Computed values

Ti3Ru2Pd (P4/mmm); r2SCAN meta-GGA; formation energy: -0.7 eV per atom
Ni6LaGe4 (P-6m2, No. 187); r2SCAN meta-GGA; formation energy: -0.4 eV per atom